DFT results

Within PBE+D3(BJ), ordered WSe$_{0.25}$Te$_{1.75}$ in Pm, No. 6 (+3% biaxial strain in (001), no Poisson relaxation) is found to have a mean NN distance of 2.740 Å, a distance from selenium to the closest atom in its first coordination shell of 2.662 Å and a maximum first-shell bond length around selenium of 2.757 Å.
HfMo2 in Fd-3m (+1% uniaxial strain along [110], other dimensions held) was studied in DFT (r2SCAN), where its mean NN distance equals 2.823 Å, its distance from hafnium to the closest atom in its first coordination shell equals 3.127 Å and its maximum first-shell bond length around hafnium equals 3.288 Å.
WMoO6 in P4/n (+1.5% biaxial strain in the (001) plane, other dimensions held) was studied in DFT-PBE, where its mean NN distance equals 1.825 Å, its distance from tungsten to the closest atom in its first coordination shell equals 1.749 Å and its maximum first-shell bond length around tungsten equals 1.922 Å.
Within DFT-PBE, Ti6BSi2 in P-62m (+3% biaxial strain in the (0001) plane, other dimensions held) is found to have a mean NN distance of 2.546 Å, a distance from boron to the closest atom in its first coordination shell of 2.347 Å and a maximum first-shell bond length around boron of 2.347 Å.
Within rev-vdW-DF2, CrSe2 in P63/mmc (+2% biaxial strain in the (0001) plane, other dimensions held) is found to have a mean NN distance of 2.442 Å, a distance from chromium to the closest atom in its first coordination shell of 2.442 Å and a maximum first-shell bond length around chromium of 2.442 Å.
Within DFT-PBEsol, hexagonal Y$_2$O$_3$ in P-3m1, No. 164 (+3% biaxial strain in (11-20), no Poisson relaxation) is found to have a mean NN distance of 2.290 Å, a distance from yttrium to the closest atom in its first coordination shell of 2.217 Å and a maximum first-shell bond length around yttrium of 2.654 Å.
Within DFT-PBEsol, WNbC$_2$ in P4/mmm, No. 123 (in the TaNbC$_2$ lattice) is found to have a mean NN distance of 2.222 Å and a mean distance d$_{avg}$ of the 6 nearest atoms from the W site of 2.223 Å.
Within DFT-PBE, GeCO$_4$ in P4/nbm, No. 125 (in the PbCO$_4$ lattice) is found to have a mean NN distance of 1.591 Å and a mean distance d$_{avg}$ of the 8 nearest atoms from the Ge site of 2.561 Å.
Within DFT-PBEsol, CuGaO$_2$ in P6$_3$/mmc, No. 194 (in the CuAlO$_2$ lattice) is found to have a mean NN distance of 1.835 Å and a mean distance d$_{avg}$ of the 6 nearest atoms from the Ga site of 1.936 Å.
chalcopyrite CuInS$_2$ ([110] axis strained by +1.5%, remaining dimensions unchanged) was studied in DFT-PBEsol, where its mean NN distance equals 2.348 Å, its distance from indium to the closest atom in its first coordination shell equals 2.493 Å and its maximum first-shell bond length around indium equals 2.498 Å.
LaGdV$_2$O$_8$ in I-4m2, No. 119 (in the GdErV$_2$O$_8$ lattice) was studied in DFT-PBE, where its mean NN distance equals 1.812 Å and its mean distance d$_{avg}$ of the 8 nearest atoms from the La site equals 2.437 Å.
WTiSi2 in Pm (+1.6% uniaxial strain along [100], other dimensions held) was studied in DFT-PBEsol, where its mean NN distance equals 2.533 Å, its distance from silicon to the closest atom in its first coordination shell equals 2.513 Å and its maximum first-shell bond length around silicon equals 2.668 Å.
Within DFT-PBEsol, zinc blende InAs (sheared by +6.75% between the [001] and [110] axes) is found to have a mean NN distance of 2.613 Å, a distance from indium to the closest atom in its first coordination shell of 2.613 Å and a maximum first-shell bond length around indium of 2.668 Å.
Within DFT-PBEsol, Cd$_2$ZnTe$_3$ in I-4m2, No. 119 ([001] axis strained by -3%, remaining dimensions unchanged) is found to have a mean NN distance of 2.701 Å, a distance from cadmium to the closest atom in its first coordination shell of 2.768 Å and a maximum first-shell bond length around cadmium of 2.773 Å.
A 2D sheet of Bi$_3$SbS$_3$Te$_3$ (-1% in-plane biaxial strain) was studied in DFT-PBE, where its mean NN distance equals 2.912 Å, its vertical distance between the top and bottom atoms equals 7.283 Å, its distance from tellurium to the closest atom in its first coordination shell equals 2.993 Å and its maximum first-shell bond length around tellurium equals 3.050 Å.
Within DFT-PBEsol, KLaZr2O6 in I-42m (+4.5% biaxial strain in the (100) plane, other dimensions held) is found to have a mean NN distance of 2.250 Å, a distance from oxygen to the closest atom in its first coordination shell of 2.126 Å and a maximum first-shell bond length around oxygen of 2.210 Å.
thortveitite (Sc2Si2O7) in C2/m (+3% biaxial strain in the (001) plane, other dimensions held) was studied in DFT-PBE, where its mean NN distance equals 1.746 Å, its distance from silicon to the closest atom in its first coordination shell equals 1.640 Å and its maximum first-shell bond length around silicon equals 1.667 Å.
LiBiO3 in C2/c (on the lattice of LiNbO3) was studied in DFT-PBE, where its mean NN distance equals 2.008 Å and its mean distance d$_{avg}$ of the 6 nearest atoms from the Bi site equals 2.108 Å.
A 2D sheet of MoReS$_4$ (-3% in-plane biaxial strain) was studied in DFT-PBEsol, where its mean NN distance equals 2.372 Å, its vertical distance between the top and bottom atoms equals 3.374 Å, its distance from sulfur to the closest atom in its first coordination shell equals 2.362 Å and its maximum first-shell bond length around sulfur equals 2.418 Å.
Within DFT (r2SCAN), ordered W$_{0.5}$Mo$_{0.5}$PAs in Cm, No. 8 (+2% biaxial strain in (100), no Poisson relaxation) is found to have a mean NN distance of 2.380 Å, a distance from arsenic to the closest atom in its first coordination shell of 2.308 Å and a maximum first-shell bond length around arsenic of 2.653 Å.
Al4TeSe2S in P3m1 (+0.75% shear strain between [1-100] and [11-20]) was studied in PBE+D3(BJ), where its mean NN distance equals 2.470 Å, its distance from sulfur to the closest atom in its first coordination shell equals 2.375 Å and its maximum first-shell bond length around sulfur equals 2.382 Å.
Within DFT-PBEsol, CuGaS$_2$ in P3m1, No. 156 (+2% (0001) biaxial strain) (remark: doubtful) is found to have a mean NN distance of 2.265 Å and a distance from sulfur to the closest atom in its first coordination shell of 2.235 Å.
Within DFT-PBE, Sr$_2$MgReO$_6$ in Fm-3m, No. 225 (sheared by +1.2% between the [001] and [110] axes) is found to have a mean NN distance of 2.120 Å, a distance from strontium to the closest atom in its first coordination shell of 2.804 Å and a maximum first-shell bond length around strontium of 2.835 Å.
Within DFT-PBE, ordered MnS$_{0.5}$Te$_{0.5}$ in R-3m, No. 166 (in the Cd$_2$STe lattice) is found to have a mean NN distance of 2.859 Å and a mean distance d$_{avg}$ of the 6 nearest atoms from the Mn site of 2.918 Å.